We ran HSE06 on an Al atom (bonded to 4 O at 1.75 to 1.77 Å; 1.9 Å into the amorphous Al2O3 from the interface) in a stack of overlayer of Al2O3 on (001)-oriented InAs terminated by indium atoms (remark: one small model of the interface) and found that its IAO atomic charge of aluminum in the electronic ground state is 1.32 e.